{"compound": "protolytic equilibrium [MoO(O2)2(H2O)2] ⇌ H⁺ + [MoO(O2)2(OH)]⁻ + H2O in aqueous medium", "system": "ligand, in any protonation state: peroxide", "method": "LC-ωPBE-D3(BJ)/SMD//B3LYP-D4 with no outer waters and a literature proton hydration energy", "remark": "the same calculation in ωB97M-V/SMD missed its lab check; the method's mean absolute error on like measurements is 4.1 log units", "pKa at 25 °C": -2.6}
{"compound": "the aqueous equilibrium [Ce(NH3)(H2O)8]³⁺ ⇌ [Ce(NH3)(OH)(H2O)6]²⁺ + H2O + H⁺", "method": "r²SCAN-D4/SMD//B3LYP-D4 with no outer waters and a literature proton hydration energy", "remark": "the same calculation in ωB97M-V/SMD missed its lab check; the method's mean absolute error on like measurements is 4.0 log units; Ce's f orbital was held fixed, which can move it by several kJ/mol", "pKa at 25 °C": 7.6}
{"compound": "acid–base equilibrium [Ru(NH3)(H2O)5]²⁺ ⇌ H⁺ + [Ru(NH3)(OH)(H2O)4]⁺ in aqueous medium", "method": "LC-ωPBE-D3(BJ)/SMD//B3LYP-D4 with no outer waters and a literature proton hydration energy", "remark": "the same calculation in ωB97M-V/SMD missed its lab check; the method's mean absolute error on like measurements is 4.1 log units", "pKa at 25 °C": 12.9}
{"compound": "acid dissociation equilibrium [Cu(H2O)6]³⁺ ⇌ [Cu(OH)(H2O)5]²⁺ + H⁺ in water", "method": "LC-ωPBE-D3(BJ)/SMD//B3LYP-D4 with no outer waters and a literature proton hydration energy", "remark": "the same calculation in ωB97M-V/SMD missed its lab check; the method's mean absolute error on like measurements is 4.1 log units; a ligand is largely a radical, so the oxidation state is only formal", "pKa at 25 °C": -14.0}
{"compound": "aqueous-phase conversion of [CdF(H2O)5]⁺ to [CdF(OH)(H2O)3] with release of H2O and H⁺", "method": "ωB97M-V/SMD//B3LYP-D4 with 12 explicit outer waters plus a DLPNO-CCSD(T) correction found without them", "remark": "the same calculation in ωB97M-V/SMD missed its lab check; the method's mean absolute error on like measurements is 1.9 log units", "pKa at 25 °C": 10.7}
{"compound": "solution-phase equilibrium [BiCl(H2O)7]²⁺ ⇌ [BiCl(OH)(H2O)4]⁺ + H⁺ + 2 H2O (solvent: water)", "method": "ωB97M-V/SMD//B3LYP-D4 with 12 explicit outer waters plus a DLPNO-CCSD(T) correction found without them", "remark": "the same calculation in ωB97M-V/SMD missed its lab check; the method's mean absolute error on like measurements is 1.9 log units", "pKa at 25 °C": 0.7}
{"compound": "aqueous-phase conversion of [WO2(C6H4O2)(OH)(H2O)]⁻ to [WO3(C6H4O2)(H2O)]²⁻ with release of H⁺", "system": "ligand, in any protonation state: catecholate", "method": "ωB97M-V/SMD//B3LYP-D4 with 12 explicit outer waters plus a DLPNO-CCSD(T) correction found without them", "remark": "the same calculation in ωB97M-V/SMD missed its lab check; the method's mean absolute error on like measurements is 1.9 log units", "pKa at 25 °C": 6.6}
{"compound": "[Ce(HO2)2(H2O)5]⁺(aq) = [Ce(HO2)2(OH)(H2O)4](aq) + H⁺(aq)", "system": "ligand, in any protonation state: peroxide", "method": "PBE0-D3(BJ)/SMD//B3LYP-D4 with no outer waters and a literature proton hydration energy", "remark": "the same calculation in ωB97M-V/SMD missed its lab check; the method's mean absolute error on like measurements is 4.1 log units", "pKa at 25 °C": 15.7}